First-principles data

When BaCu2InSn in I-4m2 is calculated with HSE06 hybrid DFT, the electronic DOS in a window of about ±0.2 eV centered on the Fermi energy is 0.476 states/eV per atom.
We ran LAK on La3RuZn2 in P4/mmm (-2.4% biaxial strain in the (001) plane) and found that its electronic DOS in a window of about ±0.2 eV centered on the Fermi energy is 0.891 states/eV per atom.